DFT results

rVV10 predicts that C6H18I2N2Pd (#12) has a formation energy of -0.29 eV per atom.
DFT (LDA) gives MnAgIn2Te4 (#121) (under biaxial strain of +3% in the (001) plane) a magnetic moment of 0.52 μB per atom.
DFT-PBEsol gives Fe3AlN4 (#160) (under biaxial strain of +1.2% in the (0001) plane) (remark: doubtful: the run may have ended in a false, metastable or unconverged electronic or spin state) a spin polarisation near the Fermi level of -2.48 %.
MACE-MPA-0 (machine-learned potential) gives TiTaCo4Ag2 (#115) a bulk modulus of 173 GPa.
SevenNet-0 (machine-learned potential) predicts that BaMgBi2 (#139) has an elastic constant C44 of 9.80 GPa, a Poisson's ratio (Hill average) of 0.282, a longitudinal speed of sound in a polycrystal of 2.343 km/s, a transverse speed of sound in a polycrystal of 1.291 km/s and an elastic Debye temperature of 130.2 K.
r2SCAN+D3(BJ) predicts that C2Cl4N3P (#63) (P = 1.5 GPa) has a volume of 17.6 Å³ per atom.
PET-MAD-S 1.6+D3(BJ) (machine-learned potential) gives CdHgSeTe (#25) a volume of 31.7 Å³ per atom.
AM05 predicts that YFe4Cu3O12 (#204) (spin arrangement: tetrahedral) (remark: doubtful) has an energy relative to the parallel start of 56.56 meV per Fe atom.
PET-MAD-S 1.6 (machine-learned potential) gives Sr2TeSe (#123) a volume of 30.7 Å³ per atom.
DFT-r2SCAN gives ZrWCrC (#187) a formation energy of 0.12 eV per atom.
HSEsol gives BeMg6Te7 (R3) a calculated smallest direct gap of 3.255 eV.
PBEsol0 predicts that Ba2MgWO6 (#123) (ordering with P4/mmm symmetry, 67% of pairs unlike) (remark: doubtful: it includes the strain energy of another functional's geometry) has an energy relative to the Fm-3m order of 107.1 meV/atom.